Computed values

Within rMS-RPBEl, FePt6Ag (P4/mmm) is found to have an average DOS within approximately ±0.2 eV of the Fermi level of 0.796 states/eV per atom, a spin polarization ratio near the Fermi energy of -3.56 % and a largest on-site spin moment of 3.432 μB.
WIrCo2 (Cmcm, orthorhombic) ((010) in-plane biaxial strain of +0.8%) was studied in GGA-PBEsol, where its volume per atom equals 12.4 Å3/atom.
Within PBEsol+DMFT, HfZr2TiN4 (C2, monoclinic) is found to have a largest lasting magnetic moment of any d shell in the paramagnetic regime of 0.149 μB, a max. d-shell μ_inst of 1.450 μB and a quasiparticle mass enhancement of 1.109.
Within r²SCAN, Ru3Pt2PdNi6 (Pmm2) (on the lattice of Fe3Pt2PdNi6) is found to have an average DOS within approximately ±0.4 eV of the Fermi level of 1.491 states/eV per atom.